Formula & Space group & Theory & Result \\
\hline
tetragonal Gd$_2$MnIr$_4$As$_3$ & P$\bar{4}$m2, No. 115 & PBEsol & elastic constant C44 66.27 GPa; largest spin moment on one atom 6.929 μB; Poisson's ratio (Hill average) 0.328; longitudinal speed of sound in a polycrystal 4.541 km/s; transverse speed of sound in a polycrystal 2.298 km/s; elastic Debye temperature 297.2 K \\
tetragonal Na$_2$Zn$_2$AsP & P$\bar{4}$m2, No. 115 & optB88-vdW & elastic constant C44 11.98 GPa; Poisson's ratio (Hill average) 0.332; longitudinal speed of sound in a polycrystal 4.616 km/s; transverse speed of sound in a polycrystal 2.317 km/s; elastic Debye temperature 284.9 K \\
trigonal Ni$_3$CuAl$_6$ & P3m1, No. 156 & EAM (force field) & elastic constant C44 18.83 GPa; Poisson's ratio (Hill average) 0.432; longitudinal speed of sound in a polycrystal 4.929 km/s; transverse speed of sound in a polycrystal 1.702 km/s; elastic Debye temperature 229.6 K \\